CrPt2 (space group I4/mmm) | SevenNet-0 (machine-learned potential) | isotropic shear modulus μ (Hill approximation) 70.27 GPa | Hill Young's modulus E_H 194.3 GPa | polycrystalline Poisson's ratio ν (Hill average) 0.383 | longitudinal sound velocity v_l (polycrystalline) 4.615 km s⁻¹ | speed of sound (shear waves, polycrystal) 2.013 km s⁻¹ | Debye temperature from elastic wave velocities 280.1 K
cyclododecasulfur (sulphur), (010)-plane biaxial strain: +2.4%, cell clamped out of plane | GW (G0W0@r2SCAN) | calculated VBM–CBM gap 3.81 eV [lab value: unstrained S (orthorhombic, Fddd): band gap 2.6 eV]